Computed values

GaB2P3 (space group P3m1, No. 156), neutral P monovacancy (site 6 of 6), 48 atoms/cell by LDA → calculated gap between filled and empty levels 0.000 eV
PdS (space group P63/mmc), (11-20) surface, 9.0 Å film by BLYP (remark: doubtful: it includes the strain energy of another functional's geometry) → surface energy 0.20 J/m2